| Crystal | Space group | System | Theory | Remark | Result |
|---|---|---|---|---|---|
| CaP2GeO6 | R-3 | - | PBEsol | doubtful: the cell's symmetry or starting geometry may have kept it from a lower structure | polycrystalline shear modulus in the Voigt-Reuss-Hill approximation 24.58 GPa; Hill Young's modulus EH 65.78 GPa; elastic modulus C11 134.1 GPa; elastic modulus C12 71.21 GPa; elastic modulus C13 58.33 GPa; elastic modulus C33 57.73 GPa |
| Zn4SbP3Br4 | Cm | - | PET-OMAD-S+D3(BJ) (machine-learned potential) | - | polycrystalline shear modulus in the Voigt-Reuss-Hill approximation 18.27 GPa; Hill Young's modulus EH 46.11 GPa; ν_VRH 0.262 |
| Co2Ag2Ni | I4mm | - | EAM (force field) | - | polycrystalline shear modulus in the Voigt-Reuss-Hill approximation 36.18 GPa; Hill Young's modulus EH 98.96 GPa; elastic modulus C11 178.6 GPa; elastic modulus C12 79.80 GPa; elastic modulus C13 118.8 GPa; elastic modulus C33 130.4 GPa |
| Hg5BeS3Se3 | P3m1 | - | PET-OMat-S (machine-learned potential) | - | polycrystalline shear modulus in the Voigt-Reuss-Hill approximation 13.99 GPa; Hill Young's modulus EH 38.22 GPa; elastic modulus C11 59.39 GPa; elastic modulus C12 38.42 GPa; elastic modulus C13 36.28 GPa; elastic modulus C33 96.99 GPa |
| Ti6PdSn | P3 | - | PET-OMat-S (machine-learned potential) | - | polycrystalline shear modulus in the Voigt-Reuss-Hill approximation 54.37 GPa; Hill Young's modulus EH 141.8 GPa; maximum phonon frequency at Γ (simulation cell) 311.7 cm⁻¹; energy relative to the Pm-3 ordering -7.442 meV atom⁻¹; ν_VRH 0.304; longitudinal sound velocity vl (polycrystalline) 5.571 km s⁻¹ |
| Cd3Sn3Se4Te2 | C2/m | - | PET-OMAD-S (machine-learned potential) | - | polycrystalline shear modulus in the Voigt-Reuss-Hill approximation 24.60 GPa; Hill Young's modulus EH 64.34 GPa; ν_VRH 0.308; longitudinal sound velocity vl (polycrystalline) 3.611 km s⁻¹; transverse elastic wave velocity in the polycrystal 1.904 km s⁻¹; θD^el 214.5 K |
| Gd3Pb7 | Cmmm | - | MACE-MPA-0 (machine-learned potential) | - | polycrystalline shear modulus in the Voigt-Reuss-Hill approximation 22.79 GPa; Hill Young's modulus EH 58.95 GPa; ν_VRH 0.293; longitudinal sound velocity vl (polycrystalline) 2.682 km s⁻¹; transverse elastic wave velocity in the polycrystal 1.451 km s⁻¹; θD^el 156.1 K |
| In3AlP2Sb2 | Pm | - | SevenNet-l3i5 (machine-learned potential) | - | polycrystalline shear modulus in the Voigt-Reuss-Hill approximation 19.65 GPa; Hill Young's modulus EH 51.76 GPa; ν_VRH 0.317; HV (empirical estimate) 2.966 GPa; longitudinal sound velocity vl (polycrystalline) 3.931 km s⁻¹; transverse elastic wave velocity in the polycrystal 2.033 km s⁻¹ |
| Cs2Sn2O5 | C2/m | - | MACE-MPA-0 (machine-learned potential) | - | polycrystalline shear modulus in the Voigt-Reuss-Hill approximation 21.76 GPa; Hill Young's modulus EH 56.32 GPa; ν_VRH 0.294; longitudinal sound velocity vl (polycrystalline) 3.822 km s⁻¹; transverse elastic wave velocity in the polycrystal 2.063 km s⁻¹; θD^el 248.3 K |
| Ba2CdO3 | I4/mmm | - | SevenNet-l3i5 (machine-learned potential) | - | polycrystalline shear modulus in the Voigt-Reuss-Hill approximation 28.29 GPa; Hill Young's modulus EH 71.10 GPa; elastic modulus C11 100.2 GPa; elastic modulus C12 38.18 GPa; elastic modulus C13 27.83 GPa; elastic modulus C33 63.98 GPa |
| Ag2AlBSe4 | I-4 | - | SevenNet-l3i5 (machine-learned potential) | - | polycrystalline shear modulus in the Voigt-Reuss-Hill approximation 16.06 GPa; Hill Young's modulus EH 44.10 GPa; elastic modulus C11 80.29 GPa; elastic modulus C12 51.69 GPa; elastic modulus C13 48.63 GPa; elastic modulus C33 65.03 GPa |
| Cd2Hg4S5Se | P3m1 | - | Stillinger-Weber (force field) | - | polycrystalline shear modulus in the Voigt-Reuss-Hill approximation 27.80 GPa; Hill Young's modulus EH 72.86 GPa; elastic modulus C11 103.8 GPa; elastic modulus C12 46.60 GPa; elastic modulus C13 42.04 GPa; elastic modulus C33 107.6 GPa |
| Hf2O | P-3m1 | - | PET-OMAD-S (machine-learned potential) | - | polycrystalline shear modulus in the Voigt-Reuss-Hill approximation 88.43 GPa; Hill Young's modulus EH 225.3 GPa; elastic modulus C11 283.2 GPa; elastic modulus C12 92.04 GPa; elastic modulus C13 118.9 GPa; elastic modulus C33 267.2 GPa |
| Cs2LiMnH6 | P-3m1 | - | PBEsol | - | polycrystalline shear modulus in the Voigt-Reuss-Hill approximation 10.53 GPa; Hill Young's modulus EH 26.41 GPa; elastic modulus C11 35.16 GPa; elastic modulus C12 13.86 GPa; elastic modulus C13 1.08 GPa; elastic modulus C33 59.72 GPa |
| MgCdCu3Sn | P6_3mc | in the unit cell of MgCdCu3Ga | PET-OMAD-S (machine-learned potential) | - | polycrystalline shear modulus in the Voigt-Reuss-Hill approximation 41.42 GPa; Hill Young's modulus EH 113.9 GPa; elastic modulus C11 205.6 GPa; elastic modulus C12 110.6 GPa; elastic modulus C13 121.6 GPa; elastic modulus C33 261.4 GPa |
| Al2TeS4 | C2/m | on the lattice of In2TeS4 | PET-OMat-S+D3(BJ) (machine-learned potential) | - | polycrystalline shear modulus in the Voigt-Reuss-Hill approximation 10.35 GPa; Hill Young's modulus EH 21.03 GPa; ν_VRH 0.016 |